Computed values

formula  symmetry  theory  result
MnRu2PtNi4  P4/mmm  vdW-DF2  electronic DOS in a window of about ±0.2 eV centered on the Fermi energy 1.458 states/eV per atom; spin polarization near the Fermi level 14.45 %; maximum local spin moment 2.632 μB
PdPt3In4  #229  DFT (r2SCAN)  electronic DOS in a window of about ±0.2 eV centered on the Fermi energy 0.307 states/eV per atom
Zr3Rh2PdAlIn2  #38  DFT (PBEsol)  electronic DOS in a window of about ±0.2 eV centered on the Fermi energy 0.529 states/eV per atom
fcc Pt  -  hybrid DFT (HSE06)  electronic DOS in a window of about ±0.2 eV centered on the Fermi energy 1.428 states/eV per atom; average Fermi velocity 5.078 10⁵ m/s